r2SCAN meta-GGA run on ScGa3N4 (Cm, no. 8) finished: calculated band gap = 2.58 eV
r2SCAN meta-GGA run on Hf2Ta2Cu2Ge2Si4SeS (P4mm, no. 99) finished: calculated band gap = 0.00 eV